Compound, Space group, Case, Functional, Result
CaY5P2S4, "P-3m1, no. 164", -, r2SCAN, net spin moment 0.00 μB per atom
BaAu11Sn, "C2/m, no. 12", -, r2SCAN, mean atomic volume 20.3 Å³ per atom
CaSn5, P-3m1, (10-10) surface, r2SCAN, work function φ 4.04 eV
ordered Cs2Hg1.5Zn1.5GeSe6, "C2/c, no. 15", -, HSE06, calculated bandgap energy 1.85 eV
AsTeSe4, "C2/m, no. 12", -, r2SCAN+rVV10, crystal density 5.73 g/cc; energy relative to competing phases 70 meV atom⁻¹; cohesive energy 2.72 eV/atom; total DOS at the Fermi energy 0.45 per eV per atom
3R-CuScO2, -, -, r2SCAN, net spin moment 0.00 μB per atom
K2CuHgSiAs3, "Pm, no. 6", (010) face, r2SCAN+rVV10, specific surface energy 0.34 J/m2
YTaO4, "P2/c, no. 13", temperature: 300, "Boltzmann equation in PET-MAD, on a structure that the potential relaxed and DFT didn't", "average lattice thermal conductivity at 300 K from the Boltzmann transport equation with a machine-learned potential 6.95 W m⁻¹ K⁻¹; BTE-calculated κ_latt in the direction of easiest heat flow at 300 K (ML interatomic potential) 8.45 W m⁻¹ K⁻¹; lowest directional lattice thermal conductivity at 300 K from the Boltzmann transport equation with a machine-learning interatomic potential 4.83 W m⁻¹ K⁻¹; κL,max/κL,min at 300 K (MLIP, BTE) 1.75; isotopically pure mean κL at 300 K (MLIP, BTE) 6.96 W m⁻¹ K⁻¹; mode-averaged relative phonon linewidth ⟨Γ/ω⟩ (MLFF + BTE, 300 K) 1.87 %"
HfSnO4, P2/c, (010) surface, r2SCAN, specific surface energy 1.47 J/m2
Sc4Nb5C4N5, "P-3m1, no. 164", -, PBEsol, electron-phonon-coupling-weighted log-average phonon energy 28.0 meV; London penetration depth λL in the clean limit 68 nm; superconducting coherence length in the clean limit 39 nm; spread of SC gap Δ(k) over the FS 78 %; product λ⟨ω²⟩ of EPC constant and mean square phonon frequency 1195 meV²
Ca, "I4/mmm, no. 139", -, r2SCAN, formation energy 0.02 eV/atom
SrAgP, "P63/mmc, no. 194", -, "r2SCAN, of the electrons alone, at long wavelengths", birefringence δ 0.677; refractive index 3.302
RbFeSiO4, "P21, no. 4", -, r2SCAN+U+rVV10, mean atomic volume 15.6 Å³ per atom
Au3InO6, "R-3, no. 148", -, r2SCAN, net spin moment 0.00 μB per atom
Y3MgN, "Pm-3m, no. 221", -, r2SCAN, net spin moment 0.00 μB per atom
ScCoGa2Al11, P4mm, "(001) surface, no spin", PBEsol, specific surface energy 1.00 J/m2